PET-OMat-S (machine-learned potential) run on monoclinic La6P4TeSe [C2/m] finished: bulk modulus B_0 = 67 GPa